DFT results

Formula, Space group, Case, Theory, Remark, Result
SnGe, P63mc, "(10-10) surface, 7.4 Å film, hydrogen-capped", r2SCAN, -, IP 4.6 eV
CrN3Ti2(10-10) surface, No. 164, 7.7 Å film, LDA, doubtful: it includes the strain energy of another functional's geometry, surface energy 3.1 J/m^2
BCa3N3, No. 123, "neutral missing nitrogen atom (5-fold site), 28-atom cell", PBE+D4, doubtful, calculated widest gap in the density of states around E_F 0.557 eV
MgO12Si2Sn2Zn3, No. 146, -, PBEsol, -, heat of formation -2.1 eV/atom
Al2CS(11-20) surface, No. 160, 5.2 Å film, PBE0@PBE, "doubtful: the step to a band edge, which was taken from another method's bands, may not hold here", calculated electronic band gap 1.6 eV
Al2LaPd2(100) surface, No. 129, 4.4 Å film, PBE, doubtful: it includes the strain energy of another functional's geometry, surface energy 1.2 J/m^2
Ge4Pt, No. 125, -, AM05, doubtful: it includes the strain energy of another functional's geometry, heat of formation -0.1 eV/atom
MoSi6W2(100) surface, No. 12, 7.8 Å film, PBEsol, -, calculated electronic band gap 0.0 eV
NbSe4V, No. 14, -, PET-OMat-S (machine-learned potential), -, heat of formation -0.6 eV/atom
As3B5GaP3, No. 156, "boron-site lead (site 3 of 5), 1 in 15", r2SCAN, -, "unit-cell parameter a 3.444 angstrom; c-axis lattice parameter 17.19 angstrom; doped-site bond distance d_avg, averaged over the 4 nearest neighbours 2.558 angstrom; volume change per atom 5.938 %"
BiHfPd(110) surface, No. 107, 14.3 Å film, rev-vdW-DF2, -, surface energy 1.2 J/m^2
NbS8VW2, No. 25, "sulfur-site arsenic (next to 2 Nb and 1 W), 12.5% As", optB88-vdW, "doubtful: the average over energy may be far from the value at the Fermi level itself, and can even change the other way", DOS within ~0.4 eV of E_F 0.497 states/eV per atom
ordered Mg0.5Zn0.5O(010) surface, No. 12, 4.6 Å film, HSE06@PBE, "doubtful: the step to a band edge, which was taken from another method's bands, may not hold here", electron affinity 4.1 eV
AlAs3Ga2, No. 156, -, optB86b-vdW, -, calculated electronic band gap 0.7 eV
Co2Ni3PtSi6, No. 6, "neutral missing nickel atom (site 2 of 3), 24-atom cell, from the pure elements", r2SCAN, doubtful: it includes the strain energy of another functional's geometry, formation energy E_f 1.9 eV
AsW(10-10) surface, No. 186, 7.9 Å film, LDA, doubtful, DOS within ~0.4 eV of E_F 0.860 states/eV per atom